Simulation summary

amorphous SiO2, reaction Si-O + HCl → Si-Cl + H-O of one molecule with one Si-O bond, at one 1.61 Å bond picked as typical, with the attacked Si bonded to 4 O, and the leaving O to 2 Si at an angle of 158° to the bond by r²SCAN+rVV10 (remark: a learned potential made the glass) -> change in zero-point energy on forming the prereaction complex from the gas-phase molecule and the empty glass 0.06 eV, zero-point contribution to the energy of reaction (referenced to the isolated molecule and pristine glass) 0.14 eV
hydrogenated amorphous silicon nitride (SiN:H) with 20% H (modelled as Si44N62H26), reaction Si-N + H2O → Si-OH + H-N of one molecule with one Si-N bond, at one 1.79 Å bond picked for a low transition state and for a low product, with the attacked Si bonded to 1 H and 3 N, and the leaving N to 1 H and 2 Si at angles of 109° and 136° to the bond by r²SCAN+rVV10 (remark: the glass is a bond-switching model; includes a lasting rearrangement of the glass) -> change in zero-point energy on forming the prereaction complex from the gas-phase molecule and the empty glass 0.10 eV, ZPE of the transition state minus that of the free gas and the empty glass 0.03 eV, zero-point contribution to the energy of reaction (referenced to the isolated molecule and pristine glass) 0.15 eV
phosphosilicate glass (P/Si molar ratio 0.125, simulated as Si32P4O74), reaction P-O + HCl → P-Cl + H-O of one molecule with one P-O bond, at one 1.57 Å bond picked as typical, with the attacked P bonded to 4 O, and the leaving O to 1 P and 1 Si at an angle of 122° to the bond by r²SCAN+rVV10 (remark: the glass is a bond-switching model) -> change in zero-point energy on forming the prereaction complex from the gas-phase molecule and the empty glass 0.05 eV, ZPE of the transition state minus that of the free gas and the empty glass 0.10 eV